## amorphous InGaZnO4 of low density (4.75 g/cm³), O atom (bonded to 2 Ga and 1 Zn; 2.73 Å from the defect) at an O vacancy (charge +2; the missing O was bonded to 1 In, 1 Ga and 1 Zn; nearest metals Zn at 1.7 Å, In at 2.3 Å, Ga at 2.3 Å, Ga at 3.3 Å and Zn at 3.5 Å)
r²SCAN results
remark: not checked against measurements; a learned potential made the glass; without the cell's charged background, about 0.2 eV higher per unit of positive charge; with the core hole its sign may differ
initial-state O 1s binding-energy shift (relative to its element's mean in the defect-free film): 0.40 eV
initial-state O 1s binding-energy shift (relative to the same atom without the defect): 0.20 eV